DFT results

crystal; symmetry; theory; result
Ti5Ta5P6; Amm2; r2SCAN; calculated bandgap 0.00 eV
Na3Gd(PO4)2; P-1; r2SCAN; "E_hull 0.0 meV per atom; cohesive energy per atom 5.39 eV/atom; density ρ 4.08 g/cc"
Mg6CoSn2; P-62m; r2SCAN; "average Bader volume per Mg atom 7.7 Å³; average Bader volume per Co atom 47.1 Å³; average Bader volume per Sn atom 47.1 Å³"
Na4P3; Cmcm; HSE06; calculated bandgap 0.00 eV